r²SCAN molecular dynamics run on initially bare wurtzite ZnO(10-10), then modified (O replaced by 2 F: 6.0 per nm²), recoil ejection of ZnF from the surface, kick along the outward normal to the group ZnF as a whole with ligands that it shared with its neighbours, which has 1 Zn-O, 2 Zn-F and 1 F-Zn bonds to the surface and whose Zn lies 0.75 Å below the highest atom, 1.34 nm² cell at 0 K (remark: not checked against measurements; may be off, as the trajectory didn't conserve energy well) finished: kinetic energy left in the outward centre-of-mass motion of ZnF2 once free of the surface, estimated for a recoil of 12.09 eV = 0.31 eV